Calculated properties

[r²SCAN+rVV10] orthorhombic Al5Pt2Co2Ru (space group Amm2) (remark: doubtful: it includes the strain energy of another functional's geometry): formation energy = -0.8 eV/atom
[DFT-PBEsol] monoclinic Ga2Li2Se3S (space group C2): formation energy = -0.9 eV/atom
[DFT-PBEsol] Ca2Ru4B2Sn3Si (space group I4mm): formation energy = -0.4 eV/atom
[DFT (r2SCAN)] orthorhombic AlGa3As2Sb2 (space group Amm2): formation energy = -0.3 eV/atom
[BLYP] orthorhombic GaZnMoTa2 (space group Pmc2_1) (remark: doubtful: it includes the strain energy of another functional's geometry): formation energy = 0.0 eV/atom
[AM05] rhombohedral NbTiC (space group R3m) (remark: doubtful: it includes the strain energy of another functional's geometry): formation energy = -0.6 eV/atom
[hybrid DFT (HSE06)] monoclinic Ga2Ru2La2C (space group C2/m) (remark: doubtful: it includes the strain energy of another functional's geometry): formation energy = -0.6 eV/atom
[PET-OMat-S (machine-learned potential)] CuCd2InS4 (space group I-42m): formation energy = -0.6 eV/atom
[DFT-PBEsol] orthorhombic Pb4Si4Ge5C3 (space group Imm2): formation energy = 0.5 eV/atom
[hybrid DFT (HSE06)] orthorhombic SnAu3Ag5 (space group Imm2): formation energy = -0.1 eV/atom
[RPA@r²SCAN] orthorhombic Zn3MgO4 (space group Pmmm) (remark: doubtful: it includes the strain energy of another functional's geometry): formation energy = -2.0 eV/atom
[hybrid DFT (HSE06)] La5NS4 (space group I4/mmm) (remark: doubtful: it includes the strain energy of another functional's geometry): formation energy = -2.1 eV/atom
[optB88-vdW] monoclinic OsNaOCl4 (space group C2/m) (remark: doubtful: it includes the strain energy of another functional's geometry): formation energy = -1.3 eV/atom
[DFT (r2SCAN)] RbK2NbO4 (space group I-42m) (remark: doubtful: it includes the strain energy of another functional's geometry): formation energy = -2.4 eV/atom
[DFT (r2SCAN)] orthorhombic Li4OBrCl (space group Cmcm): formation energy = -2.0 eV/atom
[MACE-MPA-0 (machine-learned potential)] orthorhombic GaZnIrFe2RuTi2 (space group I2_12_12_1): formation energy = -0.4 eV/atom
[DFT (LDA)] monoclinic W2TaS4Se2 (space group Cm) (remark: doubtful: it includes the strain energy of another functional's geometry): formation energy = -1.0 eV/atom
[MACE-MPA-0 (machine-learned potential)] orthorhombic Cu7Ag2 (space group Immm): formation energy = 0.1 eV/atom
[r²SCAN+SOC] monoclinic TaHf2S4Se2 (space group C2/m), free-standing 2D crystal, 1 ML (remark: doubtful: it includes the strain energy of another functional's geometry): formation energy = -1.5 eV/atom
[optB88-vdW] monoclinic Ga2In4Sr3 (space group C2/m) (remark: doubtful: it includes the strain energy of another functional's geometry): formation energy = -0.5 eV/atom
[hybrid DFT (HSE06)] MgY8S4 (space group I4/m) (remark: doubtful: it includes the strain energy of another functional's geometry): formation energy = -1.4 eV/atom
[rev-vdW-DF2] tetragonal W3V3N4 (space group P4mm) (remark: doubtful: it includes the strain energy of another functional's geometry): formation energy = -0.8 eV/atom
[GAM] monoclinic Zr3Mn2S8 (space group C2/m): formation energy = -1.0 eV/atom
[vdW-DF-cx] orthorhombic NiRu4 (space group Immm) (remark: doubtful: it includes the strain energy of another functional's geometry): formation energy = 0.1 eV/atom